formula, symmetry, case, functional, result
CdPa2O6, I41/amd, -, r2SCAN, net spin moment 0.00 μ_B/atom
LaB2O4Cl, C2, "gap: HSE06, wavelength: 589, thickness: 500", "r2SCAN with independent particles and HSE06's gap, at 589 nm", refractive index n at 589 nm (below the direct band gap) 1.77; Δn at 589 nm (for hν < direct Eg) 0.043